Calculated properties

| Formula | Case | Method | Remark | Result |
|---|---|---|---|---|
| monoclinic HfO2 | Au_i, spin-polarized, total moment 0 μB at charge state +1 and 1 μB at charge state 0 | HISS | one charge is never the lowest (negative U); such barriers missed their lab check, and real ones can be far lower | Marcus barrier height for electron trapping at the defect with charge +1 0.04 eV |
| Si | V_Si–H_i complex, spin-polarized, total moment 1 μB at charge state 0 and 2 μB at charge state -1 | HSE06 | the spin is unsure; the carrier changes its orbital on the way; such barriers missed their lab check, and real ones can be far lower | Marcus barrier height for electron trapping at the defect with charge 0 0.01 eV; Marcus barrier height for hole trapping at the defect with charge -1 0.32 eV |